* amorphous Si₃₆.₂Ca₅.₄O₁₉.₉N₃₈.₆: r²SCAN+rVV10 (remark: a learned potential made the glass) mean Born charge (Ca) 2.41 e, mean Born charge (N) -2.30 e, mean Born charge (O) -1.96 e, mean Born charge (Si) 3.16 e